Simulation summary

r2SCAN+rVV10 predicts that a surface Hf atom (bonded to 6 O; 0.7 Å below the adsorbate-free surface's top heavy atom) beside intact adsorbed Mo(CO)6 on HfO2(001) (monoclinic, clean surface) (coverage 0.95 per nm²) (remark: the surface is metastable, as it has a lower form; a bond of the surface opens) has a Hf-O bond length (min) of 1.95 angstrom and a largest bond length d(Hf–O) of 2.24 angstrom.